DFT results

At the RPBE//r²SCAN+rVV10 level, the ligand transfer Cl* + Hdmae → dmae* + HCl (dmae = 2-dimethylaminoethoxide), which hands dmae to a top Ni atom (originally bonded to 5 Cl) on NiCl2 (10-14) (cell area 1.44 nm²) (remark: not checked against measurements) shows an energy of adsorption before the reaction step (negative if bound) of -0.06 eV, a reaction energy from the separated reactants to the adsorbed products, before desorption of 0.45 eV and a net reaction energy including product desorption, relative to the separated reactants, for the lowest-energy surface form found of 0.30 eV.
At the HSE06 on r²SCAN geometries level, an O atom (bonded to 2 In, 1 Ga and 1 Zn; to 1 In, 1 Ga and 1 Zn without the defect; 3.76 Å from the defect) at interstitial H (charge -1; as a hydroxyl; nearest metals Ga at 2.3 Å, Zn at 2.6 Å, Ga at 2.6 Å, In at 2.8 Å and In at 2.8 Å) in amorphous In-Ga-Zn oxide (In:Ga:Zn = 2:1:3) (remark: such values missed their lab check; a learned potential made the glass; metals trap two of the electrons, and in HSE06 such forms are almost never as stable as charge +1; includes a lasting rearrangement of the glass) shows a ¹⁷O quadrupolar coupling constant C_Q of 1.33 MHz.
At the LAK with a full core hole on r²SCAN geometries level, an O atom (neighbours Ga at 1.91 Å (which has 5 O), In at 2.12 Å (6 O), In at 2.22 Å (6 O), In at 2.45 Å (6 O)) in amorphous indium gallium zinc oxide with an atomic ratio of In:Ga:Zn = 3:2:1 (defect-free quenched configuration #7, spectral broadening 1 eV, measured ZnO peak used as the energy calibration standard) (remark: such values missed their lab check; a learned potential made the glass) shows an O K-edge absorption onset at a cross section of 0.25 Mb of 531.54 eV, a centroid energy of the O K-edge absorption spectrum between 528 and 548 eV of 538.77 eV, an O K-edge XANES peak energy (peak 1 of 3) of 533.1 eV, a position of the 2nd of 3 oxygen K-edge absorption peaks of 535.5 eV and a position of the 3rd of 3 oxygen K-edge X-ray absorption peaks of 537.9 eV.
At the r²SCAN ΔSCF on r²SCAN+rVV10 geometries level, a surface Zn atom (bonded to 3 O, and to Cl of the adsorbate; 1.4 Å below the adsorbate-free surface's top heavy atom; one of 2 alike) beside reacted HCl (split into Cl (on Zn) and H (on O)) on (0001)-oriented wurtzite-phase ZnO, surface-hydroxylated to 5.6 bridging OH groups/nm² (at a coverage of 0.92/nm²) (remark: its lab check passed, but had no case like this; the slab has an unscreened polarization field; other products may be lower) shows a final-state component of the Zn 2p3/2 CLS (referenced to the substrate line) of 0.06 eV.
At the DFT (r2SCAN) level, amorphous indium gallium oxide (In:Ga = 1:1 in atomic ratio) with interstitial oxygen (at a site where it relaxes in charge state 0 to a peroxide ion, with O–In bonds of 2.26, 2.31 and 2.41 Å on one O and 2.16 and 2.30 Å on the other) (remark: a learned potential made the glass; not checked against measurements, and a related check on crystals missed; a single hole may be bound too weakly; one site in one model; a lower form of another sort isn't counted) shows an effective U parameter (correlation energy) of -0.47 eV.
According to DFT (r2SCAN), wurtzite AlN with Zn on 16.7% of the cation sites and Zr on 16.7% of the cation sites ((0001) film at +2% biaxial strain, one quasi-random Al32Zn8Zr8N48 cell, uniform polarization reversal through the layered hexagonal structure) (remark: not checked against measurements) has a barrier height for polarization switching of 207.7 meV per formula unit, an energy difference between the reversed and initial states at fixed dopant positions of -7.2 meV per formula unit and a ferroelectric polarization P_s along c, half of the total reversal 2P_s of 107.9 μC cm⁻².
At the ωB97M-V//ωB97X-D3(BJ) level, the gas-phase abstraction W((CH3)3CN)2(N(CH3)2)2 + H → W((CH3)3CN)2(CH3NCH2)(N(CH3)2) + H2 (remark: this method missed its lab check on activation energies) shows a ΔH‡ (298 K, doublet path, vs. separated reactants) of 13.0 kJ mol⁻¹.
At the r²SCAN+rVV10 level, the etch step (*GeH)(*Si)2SiH + F2(g) → (*GeH)(*Si)SiHF + *SiF (F2 breaking the Si-Si back bond) on (100)-oriented Si0.5Ge0.5 with a 2×1 surface whose dimer atoms each carry one H (reacting Si initially bonded to H (1.49 Å), Si (2.35 Å), Si (2.36 Å) and Ge (2.46 Å), breaking the 2.36 Å bond, cell area 1.22 nm²) (remark: not checked against measurements; one random arrangement of the alloy) shows a product energy relative to the separated reactants of -7.06 eV.
At the DFT-PBEsol level, wurtzite-type ZnO with lithium substituted on 8.33% and yttrium on 8.33% of the cation sites (fully relaxed, single Zn40Li4Y4O48 SQS) (remark: not checked against measurements) shows a cell parameter a of 3.282 Å and a lattice constant c of 5.168 Å.
According to hybrid DFT (HSE06), a Pt_Al center in cubic ordered Ga0.25Al0.75P (space group P-43m) (ordered alloy) (remark: spin-orbit coupling matters here, and is left out; less sure for a partly filled d or f shell) has an E(+1/0) - E_VBM of 0.64 eV, an E_CBM - E(+1/0) of 1.67 eV, an E(0/−1) - E_VBM of 1.22 eV, an E_CBM - E(0/−1) of 1.09 eV, an E(−1/−2) - E_VBM of 1.98 eV and an E_CBM - E(−1/−2) of 0.33 eV.
At the r²SCAN with semicore states level, a Zn atom (bonded to 4 O at 1.90 to 2.01 Å) in amorphous In-Ga-Zn oxide (In:Ga:Zn = 5:1:3) (defect-free, quenched sample 5) (remark: such values missed their lab check; a learned potential made the glass) shows a ⁶⁷Zn C_Q of -17.9 MHz.
According to rev-vdW-DF2, the band of the symmetric N-H stretch of weakly hydrogen-bonded NH2 bonded to Si (one mode per cell) at the reacting site after the step N-H* + HfCl4 → N-HfCl3* + HCl on β-Si3N4(10-10) covered with NH2 (4.5 nm⁻²) and NH (4.5 nm⁻²) (simulation cell of 1.3 nm²) (remark: not checked against measurements; the product may have lower forms) has an infrared intensity per cell for polarization perpendicular to the surface of 2.1 km/mol.
According to PBEsol on HSE06 geometries, the Si_Ge-N_Ge associate in germanium-I (at the measured lattice, charge 0, spin 1/2, about Cs symmetry, nucleus: Ge with 4 Ge at 2.45 Å, 4.0 Å from the atom with the most spin, mean of 2 alike) (remark: the isotropic part lacks core polarization) has a ⁷³Ge isotropic HF parameter a of -9.34 MHz and a ⁷³Ge anisotropic hf coupling A_aniso (A∥ = A_iso + 2A_aniso) of -1.71 MHz.
According to LAK with a full core hole on r²SCAN geometries, an O atom (neighbours Ga at 1.90 Å (which has 6 O), Ga at 1.92 Å (5 O), Zn at 2.09 Å (4 O), Ga at 2.13 Å (6 O)) in amorphous gallium zinc oxide with an atomic Ga:Zn ratio of 5:1 (defect-free quenched configuration #7, spectral broadening 1 eV, measured ZnO peak used as the energy calibration standard) (remark: such values missed their lab check; a learned potential made the glass) has an O K-edge absorption onset at a cross section of 0.25 Mb of 532.66 eV, a centroid energy of the O K-edge absorption spectrum between 528 and 548 eV of 539.12 eV, an O K-edge XANES peak energy (peak 1 of 2) of 534.7 eV and a position of the 2nd of 2 oxygen K-edge absorption peaks of 540.1 eV.
At the PBEsol ΔSCF on r²SCAN+rVV10 geometries level, a surface W atom (bonded to 10 W, and to 2 C of the adsorbate; level with the adsorbate-free surface's top heavy atom) beside intact adsorbed (2,4-dimethylpentadienyl)(ethylcyclopentadienyl)ruthenium on adsorbate-free W(110) (at a coverage of 0.88/nm²) (remark: its lab check passed, but had no case like this; partly dissociated, with a bond stretched by over 18%) shows a W 4f7/2 core-level binding energy relative to E_F (calibrated against one experimental peak) of 31.08 eV and a XPS chemical shift of W 4f7/2 from the substrate component of -0.31 eV.
At the r²SCAN molecular dynamics level, one impact of a neutral 25 eV Ar atom on α-quartz SiO2(0001) (9.7 geminal silanols per nm²) with 6.3 OH per nm² replaced by F (normal incidence, impact line 0.42 Å from a top F atom and 1.70 Å from a H atom 0.1 Å below the top, slab at 0 K, at peak force on the projectile) (remark: one trajectory, not a mean) shows an instantaneous force on the projectile of 29.4 eV/Å, a d(projectile–nearest F) of 1.57 Å and a projectile depth below the topmost host atom (negative if above) of -1.22 Å.
At the DFT (r2SCAN) level, vacancy-mediated migration of Li in hexagonal tantalum diboride (space group P6/mmm) (replacing tantalum, with a tantalum-site vacancy as its partner) (remark: not checked against measurements; the ideal crystal is unstable in this method) shows a binding energy of the solute–vacancy pair (positive values mean binding) of 0.00 eV.
According to PBE0-D4//rev-vdW-DF2, gaseous Ga2(C5H4N)2(Me)4 in the saturated vapor over solid Ga2(C5H4N)2(Me)4 (C5H4N has SMILES [c-]1ccccn1) (ordered representation of a disordered molecular crystal, in space group C2/c, primitive cell containing 4 formula units) (remark: the same calculation in rev-vdW-DF2 missed its lab check on differences between like compounds; melting and decomposition are ignored; this method overstates metal-organics' vapor pressures, on average over tenfold) has an amount fraction at the temperature at which the equilibrium vapour pressure is 1 Torr of 1.
According to DFT (r2SCAN), an ordered alloy with Sc substituting for 1 of 8 Ga atoms in gallium mononitride (space group P6_3mc) (WZ structure, P3m1 Ga7ScN8 cell, charge state q = 0, tension ∥ [0001], other σ_ij = 0) has a transverse strain along [2-1-10] at 1% tensile strain of -0.2 %, a transverse strain along [2-1-10] at 2.5% tensile strain of -0.5 %, a transverse strain along [2-1-10] at 5% tensile strain of -1.0 %, a transverse strain along [2-1-10] at 7.5% tensile strain of -1.4 %, a transverse strain along [2-1-10] at 10% tensile strain of -1.7 % and a transverse strain along [2-1-10] at 12.5% tensile strain of -1.9 %.
According to HSE06 ΔSCF on r²SCAN geometries, the Si_B-C_N associate in h-boron nitride (space group P6_3/mmc) (at the measured lattice, charge 0, atom: B with 2 N at 1.44 to 1.47 Å and 1 C at 1.47 Å, 1.5 Å from the defect) (remark: such values missed their lab check, which had only other elements) has an E_B(B 1s) − E_B(B 1s, perfect crystal) of -1.22 eV.
According to PBEsol on r²SCAN geometries, niobium interstitial in amorphous NbN (relaxed from the largest voids, site-averaged) (remark: not checked against measurements; a learned potential made the glass; an estimate, as the glass settled further at some sites; the glass settled further at some sites) has a formation energy in the Nb-rich limit (bulk Nb reference) of -0.53 eV.
At the HSE06-D3(BJ)//r²SCAN+rVV10 level, the ligand transfer F* + PCl3 → Cl* + PFCl2, which hands Cl to a top Ga atom (originally bonded to 3 F and 2 O) on fluorinated β-Ga2O3 (010) surface with an F coverage of 11.6 nm⁻² (cell area 1.37 nm²) (remark: not checked against measurements; the surface is metastable, as it has a lower form) shows an energy of adsorption before the reaction step (negative if bound) of -0.82 eV, an energy of reaction between the separated reactants and the separated products of -0.61 eV, a reaction energy from the separated reactants to the adsorbed products, before desorption of -1.15 eV, an energy change on desorption of the gaseous product of 0.53 eV and a net reaction energy including product desorption, relative to the separated reactants, for the lowest-energy surface form found of -0.76 eV.
According to DFT (r2SCAN), polar orthorhombic (Pca21) HfO2 with Sr on 6.25% of the cation sites and compensating vacancies on 3.12% of the O sites ((001) film at -2% biaxial strain, one quasi-random Hf30Sr2O62 cell, uniform polarization reversal with oxygen crossing the cation planes, through Pbcm) (remark: not checked against measurements) has a barrier height for polarization switching of 136.7 meV per formula unit, an energy difference between the reversed and initial states at fixed dopant positions of 0.0 meV per formula unit and a ferroelectric polarization P_s along c, half of the total reversal 2P_s of 62.7 μC cm⁻².
At the rev-vdW-DF2 level, NiCl2 adsorbed on Ni/Si-terminated NiSi(111) precovered with 5.2 CH3 per nm² (1.16 nm² cell) (remark: this method missed its lab check on clean surfaces; the layer rearranges into a higher form than its reference, and a lower one may exist; it may split as it lands) shows a ΔE_ads (negative for stable adsorption) of -3.24 eV and a change in adsorbate binding energy from the clean surface (positive = weakened, negative = strengthened) of 0.90 eV.